DFT results

Formula & Space group & Case & Functional & Mean density of states in a window of roughly ±0.4 eV centred on E$_{F}$ [states/eV per atom] \\
\hline
Pt$_{2}$Pd$_{4}$GeSi$_{2}$ & No. 38 & Zn$_{\mathrm{Pt}}$ defect (4-fold site), site fraction 1/8 & PBE & 0.185 \\